Computed values

CsCl-type IrAl, (110) surface, 10.6 Å film | DFT-PBE (remark: doubtful: it includes the strain energy of another functional's geometry) | γ_surf 1.9 J m⁻²